Al2MgO4 spinel in Fd-3m by PBE => Γ-point frequency of the computational cell's topmost phonon branch 735.4 1/cm
lithium nitride hydride (Li4NH) in No. 88, (001) surface, 4.9 Å thick film by r²SCAN => conduction band minimum below the vacuum level 1.2 eV
sodium tantalum nitride (NaTaN2) in No. 166 by HSE06@PBE => calculated smallest direct gap 3.147 eV
zirconium ruthenium nitride (Zr4Ru2N) in No. 227, neutral native Ru interstitial, calculated in a cell of 28 atoms by LAK => calculated E_gap (HOMO-LUMO) 0.000 eV
ruthenium cobalt silicide (RuCoSi4) in No. 12 by r²SCAN => near-Fermi-level density of states (DOS, window half-width ≈ 0.4 eV) 0.325 states/eV per atom
B1 zinc oxide, (001) surface, 12.8 Å thick film by HSE06@PBE => calculated band-gap energy 2.6 eV; vs experiment: bulk ZnO (P63mc): band gap 3.4 eV (298 K)
Ga8Te3Se4S in No. 156, Al atom occupying a Ga lattice site (site 3 of 8), 1 out of 24 by TPSS => calculated largest spacing between adjacent energy levels near the Fermi level 0.526 eV, calculated E_gap (HOMO-LUMO) 0.526 eV
Ba2CaPbNb4O12 in No. 69, neutral antisite Pb on the Ba sublattice, calculated in a cell of 40 atoms by r²SCAN => near-Fermi-level density of states (DOS, window half-width ≈ 0.4 eV) 0.297 states/eV per atom